According to GGA-PBEsol, W2TiRuO8 (space group P2/m) (+1% biaxial strain in the (001) plane) has a D(E) averaged from about 0.4 eV below to about 0.4 eV above EF of 0.444 states/eV per atom, an E(ε) − E(0) of 1.676 meV atom⁻¹ and an avg. in-plane stress (+ = tension) of 2.501 GPa.
According to PET-OMAD-S+D3(BJ) (machine-learned potential), Ga1 In1 P2 (space group P-4m2, tetragonal) (at the lattice parameters of InGaAs2) has an elastic stiffness constant C44 of 41.72 GPa, a Poisson's ratio (Voigt–Reuss–Hill average) of 0.198, a longitudinal sound velocity vl (polycrystalline) of 4.633 km/s, a transverse wave speed cT in a polycrystalline solid of 2.844 km/s and a Debye temperature (elastic) of 321.3 K.
According to GGA-PBE, HfB2 (space group P6/mmm) (on the lattice of TaB2) has an average distance from each atom to its closest neighbor of 2.008 Å and a mean bond length between the Hf site and its 12 nearest neighbours of 2.444 Å.
At the GGA-PBE level, O2 Ti1 (space group Fd-3m, cubic) (biaxially strained by -1.2% in the (001) plane) shows a theoretical bandgap of 3.3 eV. Experimentally, unstrained O2 Ti1 (phase not stated) has a band gap of 3.03 eV (300 K).
At the GGA-PBE level, F6 Li2 Pt1 (space group P42/mnm, tetragonal) (biaxially strained by +3% in the (001) plane) (remark: doubtful) shows a harmonic average of the effective mass of holes over crystal directions of 7.725 m₀.
According to HSE06@PBE, Cd2HgZnTe4 (space group P3m1) (P3m1 order with 40% unlike pairs) has a theoretical bandgap of 0.9 eV.
According to PBE+D3(BJ), Cd1 Mg1 O4 Zn2 (space group P3m1, trigonal) (biaxially strained by -0.75% in the (0001) plane) has an effective mass of electrons of 0.17 m₀.
According to GGA-PBEsol, dyscrasite (Ag3Sb) (space group Pmm2, orthorhombic) has a D(E) averaged from about 0.2 eV below to about 0.2 eV above EF of 0.278 states/eV per atom and an average vF of 9.293 10⁵ m/s.
According to r²SCAN, Hg4Zn4S5Se3 (space group Cm) has a theoretical bandgap of 0.7 eV.
At the PBE0@PBE level, wurtzite ZnS (space group P63mc) (+1% biaxial strain in the (0001) plane) shows a theoretical smallest direct gap of 4.089 eV. Experiment gives unstrained ZnS (2H, P63mc) a band gap of 3.91 eV (2 K, gap at Gamma).
At the GGA-PBE level, Bi1 Br1 Zn2 (space group R-3m, rhombohedral) (at 2 GPa) shows a length of lattice vector a of 4.055 Å, a c of 20.58 Å, a crystal density of 7.135 g/cc, an average distance from each atom to its closest neighbor of 2.871 Å and a mean bond length between the Zn site and its 6 nearest neighbours of 2.903 Å.
According to GGA-PBE, RbLuSe2 (space group R-3m) (+4.5% shear strain between [11-20] and [1-100]) has an E(ε) − E(0) of 5.083 meV atom⁻¹ and a σ_shear of 1.207 GPa.
At the LDA level, PbSnAs2 (space group P-6m2) shows an average vF of 7.017 10⁵ m/s.
According to PBE+D3(BJ), θ-CuGa2 has a lowest ω_opt(Γ) (< 0 if imaginary) of 70.32 1/cm.
At the rigid-ion Morse (force field) level, Mg2TiZrO6 (space group R3) (remark: without LO-TO splitting) shows an ω_max(Γ) of 794 1/cm.
According to GGA-PBEsol, LaSb2 (space group Cmcm) (-0.5% biaxial strain in the (001) plane) has a maximum first-shell La–neighbour separation r_max of 3.632 Å and an out-of-plane strain normal to (001) of 0.475 %.
At the GGA-PBE level, Si2Bi2O (space group I4/mmm) (at 2 GPa) shows a D(E) averaged from about 0.2 eV below to about 0.2 eV above EF of 0.358 states/eV per atom.
According to SevenNet-l3i5 (machine-learned potential), B2 TiRu (space group Pm-3m, cubic) (+2% strain applied along the [001] axis) (remark: without LO-TO splitting) has an ω_max(Γ) of 150 1/cm.
At the PET-OMAD-S (machine-learned potential) level, Al1 As1 B1 N1 (space group R3m, rhombohedral) shows an E_f of -0.6 eV atom⁻¹.
According to r²SCAN, Al2PAs (space group P-4m2) has an atomic volume of 22 A^3/atom.
According to rSCAN, Li2 Nb1 Os1 S6 (space group R-3, rhombohedral) has a D(E) averaged from about 0.2 eV below to about 0.2 eV above EF of 0.679 states/eV per atom.
At the rev-vdW-DF2 level, Mo1 O6 W1 (space group P21/m, monoclinic) shows a harmonic average of the effective mass of holes over crystal directions of 1.721 m₀.
According to WC, Cl2 Cu2 P2 Pb1 (space group Fmm2, orthorhombic) (remark: doubtful: it includes the strain energy of another functional's geometry) has an E_f of -0.2 eV atom⁻¹.
At the GGA-PBEsol level, Ba2 O6 Pb1 Ti1 (space group Amm2, orthorhombic) shows an atomic volume of 15 A^3/atom.